- cubic CsLiSeO$_{4}$ [F$\bar{4}$3m, No. 216]: DSH theoretical band gap 9.2 eV
- monoclinic Li$_{2}$HgGeS$_{2}$Se$_{2}$ [C2, No. 5]: DFT-HSE06 theoretical smallest direct gap 2.301 eV